Compound  Space group  Method  Remark  Magnetic moment [μB/atom]
ThTi2O6  C2/m  HSE06  -  0.0
tetragonal Pd4Se  #114  r2SCAN  -  0.0
cubic ordered Rb0.25Na0.75MgF3  #204  r2SCAN  -  0.0
ThIrSb  F-43m  r2SCAN  -  0.0
cubic Cu3O4  #223  r²SCAN+rVV10  -  0.0
tetragonal Ba4Ti5P2O9  #123  r2SCAN  the magnetic order is undecided  0.1
rhombohedral CuZn2ScS4  #160  r2SCAN  -  0.0
tetragonal Cu6P2Se  #139  r2SCAN  -  0.0
rhombohedral LaLuBi2O6  #146  r²SCAN+D4  -  0.0
monoclinic ordered BiOBr0.5Cl1.5  #11  r²SCAN+rVV10  -  0.0
trigonal Sn2SBr2  #164  r²SCAN+rVV10  -  0.0
tetragonal HfRe2O9  #115  r2SCAN  -  0.0